DFT results

Q: What does Boltzmann equation in PET-MAD, on a structure that the potential relaxed and DFT didn't give for MgZnNBr [Pmma] (temperature: 300)?
A: The relative coherence contribution to the lattice thermal conductivity at 300 K (BTE, machine-learned potential) is 7 %, the four-phonon scattering fraction for heat-carrying phonons at 300 K (BTE, MLIP) is 24 % and the cutoff MFP giving half of the total lattice thermal conductivity at 300 K by the BTE with a machine-learned force field is 7.0 nm.

Task: estimate the Boltzmann equation in PET-MAD, on a structure that the potential relaxed and DFT didn't result for Li5PS4Br2 [P1, #1] (temperature: 300).
Answer: relative coherence contribution to the lattice thermal conductivity at 300 K (BTE, machine-learned potential) 14 %, four-phonon scattering fraction for heat-carrying phonons at 300 K (BTE, MLIP) 15 % and cutoff MFP giving half of the total lattice thermal conductivity at 300 K by the BTE with a machine-learned force field 23.1 nm